Crystal & System & Functional & ΔE vs. fluorite phase [meV atom⁻¹] \\
\hline
cubic CaF₂ & starting from the Immm structure & DFT-LDA & 0.000 \\